Relaxed structures from a DFT study of Co substituting for Al at the Σ3 (112)[1-10] symmetric tilt grain boundary in CsCl-type IrAl

They can include metastable forms and reference structures, such as a clean host or a free molecule. Learned potentials proposed many of the starting structures, and made any amorphous part.

A slab (Al79CoIr80, net moment 3 μB), relaxed in r2SCAN with the first 24 atoms held:
160
Lattice="8.4672 5.1851 0 -8.4672 5.1851 0 0 0 36.31" pbc="T T F"
Al -0.002 0.932 17.431
Ir -4.236 3.514 17.407
Ir -0.002 3.514 17.407
Ir 4.231 3.514 17.407
Al -4.236 6.117 17.431
Al -0.002 6.117 17.431
Al 4.231 6.117 17.431
Ir -0.002 8.699 17.407
Ir -2.119 1.817 18.763
Ir 2.114 1.817 18.763
Al -6.353 4.407 18.77
Al -2.119 4.407 18.77
Al 2.114 4.407 18.77
Al 6.348 4.407 18.77
Ir -2.119 7.002 18.763
Ir 2.114 7.002 18.763
Al -0.002 0.924 20.101
Ir -4.236 3.503 20.126
Ir -0.002 3.503 20.126
Ir 4.231 3.503 20.126
Al -4.236 6.109 20.101
Al -0.002 6.109 20.101
Al 4.231 6.109 20.101
Ir -0.002 8.688 20.126
Al -6.349 5.968 6.504
Al -2.117 5.986 6.531
Al 2.117 5.967 6.504
Al 6.349 5.96 6.489
Ir -2.119 3.362 6.647
Ir 2.115 3.378 6.656
Ir -2.119 8.571 6.659
Ir 2.114 8.564 6.656
Al -4.235 4.302 7.519
Al -0.006 4.301 7.518
Al 4.236 4.292 7.552
Al -0.01 9.476 7.554
Ir 0.004 1.663 7.672
Ir -4.244 6.846 7.664
Ir 0.009 6.844 7.662
Ir 4.227 6.849 7.673
Al -2.12 2.571 8.923
Al 2.113 2.581 8.928
Co -2.119 7.748 8.935
Al 2.113 7.766 8.928
Ir -2.121 5.148 8.96
Ir -6.346 5.183 8.968
Ir 2.104 5.183 8.969
Ir 6.345 5.186 8.958
Al -0.005 0.883 10.073
Al -4.21 6.089 10.059
Al -0.033 6.09 10.058
Al 4.229 6.068 10.073
Ir -4.24 3.478 10.158
Ir -0.002 3.478 10.157
Ir 4.213 3.491 10.161
Ir 0.012 8.676 10.162
Al 2.113 4.336 11.35
Al 6.347 4.315 11.323
Ir -2.121 1.74 11.377
Ir 2.112 1.739 11.376
Al -6.354 4.336 11.35
Al -2.121 4.334 11.35
Ir -2.121 6.917 11.392
Ir 2.112 6.924 11.376
Ir -0.007 0.033 12.591
Al -4.239 2.62 12.553
Al -0.002 2.62 12.553
Al 4.231 2.621 12.552
Ir -4.243 5.214 12.588
Ir 0 5.214 12.588
Ir 4.231 5.218 12.591
Al -0.005 7.806 12.552
Ir -2.121 3.488 13.8
Ir 2.114 3.487 13.801
Al -6.355 6.077 13.801
Al -2.121 6.078 13.8
Al 2.114 6.077 13.801
Al 6.347 6.076 13.801
Ir -2.121 8.677 13.802
Ir 2.111 8.672 13.801
Ir -0.004 1.771 15.001
Al -4.237 4.364 15.015
Al -0.003 4.364 15.015
Al 4.231 4.364 15.017
Ir -4.237 6.956 15.001
Ir -0.003 6.956 15.001
Ir 4.23 6.956 15.001
Al -0.004 9.549 15.017
Ir -6.353 5.231 16.25
Ir -2.12 5.231 16.248
Ir 2.114 5.231 16.249
Al -2.119 2.634 16.271
Al 2.114 2.633 16.271
Ir 6.348 5.232 16.251
Al -2.119 7.819 16.269
Al 2.114 7.818 16.27
Al -2.119 2.627 21.269
Al 2.114 2.627 21.269
Ir -6.353 5.228 21.279
Ir -2.12 5.228 21.278
Ir 2.114 5.228 21.279
Ir 6.348 5.228 21.278
Al -2.119 7.812 21.269
Al 2.114 7.812 21.269
Ir -0.003 1.754 22.534
Al -4.237 4.35 22.512
Al -0.004 4.35 22.512
Al 4.23 4.35 22.512
Ir -4.237 6.939 22.534
Ir -0.003 6.939 22.534
Ir 4.23 6.939 22.534
Al -0.004 9.535 22.512
Ir -2.121 3.487 23.723
Ir 2.112 3.487 23.723
Al -6.354 6.07 23.748
Al -2.12 6.07 23.748
Al 2.114 6.07 23.748
Al 6.347 6.07 23.748
Ir -2.121 8.672 23.723
Ir 2.112 8.672 23.723
Ir -4.238 5.186 24.944
Ir -0.004 5.186 24.944
Ir 4.229 5.186 24.944
Ir 8.463 5.186 24.944
Al -4.237 2.6 24.966
Al -0.003 2.6 24.966
Al 4.23 2.6 24.966
Al -0.003 7.785 24.966
Ir -2.121 1.741 26.157
Ir 2.113 1.741 26.157
Al -6.354 4.329 26.24
Al -2.12 4.329 26.24
Al 2.113 4.329 26.24
Al 6.347 4.329 26.24
Ir -2.121 6.926 26.157
Ir 2.113 6.926 26.157
Al -0.003 0.839 27.388
Ir -4.237 3.436 27.351
Ir -0.004 3.436 27.351
Ir 4.23 3.436 27.351
Al -4.236 6.024 27.388
Al -0.003 6.024 27.388
Al 4.231 6.024 27.388
Ir -0.004 8.621 27.351
Ir -6.35 5.107 28.639
Ir -2.117 5.107 28.639
Ir 2.117 5.107 28.639
Ir 6.351 5.107 28.639
Al -2.119 2.564 28.804
Al 2.114 2.563 28.804
Al -2.119 7.749 28.804
Al 2.115 7.748 28.804
Ir -0.001 1.634 29.66
Ir -4.235 6.819 29.66
Ir -0.001 6.819 29.66
Ir 4.233 6.819 29.66
Al -4.233 4.229 29.813
Al 0.001 4.229 29.813
Al 4.234 4.229 29.813
Al 0.001 9.414 29.813
